Computed values

Crystal	Space group	Functional	Remark	Maximum zone-center phonon frequency (no LO-TO splitting) [cm^-1]
K₂SrZn₂S₄	C2/m, #12	MACE-MPA-0 (machine-learned potential)	without LO-TO splitting	292